First-principles data

r²SCAN run on Pd-Ag-Au compound PdAg4Au5 in P-1, triclinic finished: Pd 4d PDOS at EF (states/eV/Pd atom) = 0.33, Ag 4d PDOS at EF (states/eV/Ag atom) = 0.040, Au 5d PDOS at EF (states/eV/Au atom) = 0.085
r²SCAN run on cerium ruthenium boride CeRuB2 in Pnma, orthorhombic finished: V/N = 12.8 A^3/atom